Computed values

[HISS] Au2HfRh (#123): N(E) within ~0.2 eV of EF = 0.533 states/eV per atom, avg. Fermi velocity vF = 4.104 10⁵ m/s, arithmetic mean of the Voigt and Reuss shear moduli = 53.04 GPa, aggregate Young's modulus Y (VRH) = 145.9 GPa, elastic constant C11 = 268.8 GPa, elastic constant C12 = 145.9 GPa
[r²SCAN] Ni2CoGa (F-43m): N(E) within ~0.2 eV of EF = 0.830 states/eV per atom, avg. Fermi velocity vF = 3.589 10⁵ m/s, spin polarization near the Fermi level = -56.65 %, maximum spin magnetic moment on a single atom = 1.755 μB
[SOGGA] Ag2AuPt (#187): N(E) within ~0.2 eV of EF = 0.319 states/eV per atom, avg. Fermi velocity vF = 9.741 10⁵ m/s, polarization-averaged intraband plasma energy = 7.229 eV, unscreened plasma energy in the basal plane = 7.720 eV, bulk resistivity × MFP, directional mean = 9.326 10⁻¹⁶ Ω m², basal-plane ρλ = 7.966 10⁻¹⁶ Ω m²
[vdW-DF-cx] PbZnSnS3 (P3m1): N(E) within ~0.2 eV of EF = 0.043 states/eV per atom
[r²SCAN] F6LiRbZn (#149), +0.75% strain applied along the [0001] axis (remark: doubtful: the average over energy may be far from the value at the Fermi level itself, and can even change the other way): N(E) within ~0.2 eV of EF = 1.140 states/eV per atom
[rSCAN] CN4Nb4V (#187): N(E) within ~0.2 eV of EF = 0.309 states/eV per atom
[r2SCAN+SOC] Ti2PdSb3 (P-4m2): N(E) within ~0.2 eV of EF = 0.629 states/eV per atom
[rVV10] Fe4Re (#139): N(E) within ~0.2 eV of EF = 0.774 states/eV per atom, spin polarization near the Fermi level = 1.69 %, maximum spin magnetic moment on a single atom = 2.433 μB
[WC] Mg3S4Sn (#123): N(E) within ~0.2 eV of EF = 0.023 states/eV per atom
[optB86b-vdW] IrTaZn (#44): N(E) within ~0.2 eV of EF = 0.560 states/eV per atom, avg. Fermi velocity vF = 4.766 10⁵ m/s
[AM05] As2Ga2InN (#44): N(E) within ~0.2 eV of EF = 0.078 states/eV per atom
[MS2] AuBaGe2 (#166): N(E) within ~0.2 eV of EF = 0.334 states/eV per atom, avg. Fermi velocity vF = 6.697 10⁵ m/s
[HSE] As3SbY4 (#65), cell parameters taken from Sc4As3Sb: N(E) within ~0.2 eV of EF = 0.085 states/eV per atom
[SOGGA11] Au3In3Pd2 (#189): N(E) within ~0.2 eV of EF = 0.250 states/eV per atom
[HSE] InScYZn (#216), cell parameters taken from YScAgIn: N(E) within ~0.2 eV of EF = 0.536 states/eV per atom, avg. Fermi velocity vF = 4.478 10⁵ m/s
[rMS-RPBEl] AuBiOSe (#67): N(E) within ~0.2 eV of EF = 0.029 states/eV per atom
[SCAN+rVV10] Mn4Al3Si (P4/mmm), +1.5% biaxial strain in the (001) plane: N(E) within ~0.2 eV of EF = 0.706 states/eV per atom, spin polarization near the Fermi level = -44.56 %, maximum spin magnetic moment on a single atom = 2.946 μB
[r2SCAN+D3(BJ)+SOC] CHfMo2N2 (#107): N(E) within ~0.2 eV of EF = 0.324 states/eV per atom
[rSCAN] L12 Pt3Zr: N(E) within ~0.2 eV of EF = 0.144 states/eV per atom
[HSE] MgN2Rh2Zn (#123): N(E) within ~0.2 eV of EF = 0.462 states/eV per atom, arithmetic mean of the Voigt and Reuss shear moduli = 64.74 GPa, aggregate Young's modulus Y (VRH) = 171.7 GPa, elastic constant C11 = 188.5 GPa, elastic constant C12 = 79.05 GPa, elastic constant C13 = 152.5 GPa
[HISS] AlO4Zn3 (#121): N(E) within ~0.2 eV of EF = 0.090 states/eV per atom
[LDA (VWN)] SrLaAl2Si2 (P-3m1): N(E) within ~0.2 eV of EF = 0.428 states/eV per atom
[GGA-PBEsol] NiYZn4 (#187): N(E) within ~0.2 eV of EF = 0.549 states/eV per atom, arithmetic mean of the Voigt and Reuss shear moduli = 55.74 GPa, aggregate Young's modulus Y (VRH) = 142.5 GPa, elastic constant C11 = 172.7 GPa, elastic constant C12 = 72.36 GPa, elastic constant C13 = 67.18 GPa
[HSE] CNZr2 (#51): N(E) within ~0.2 eV of EF = 0.381 states/eV per atom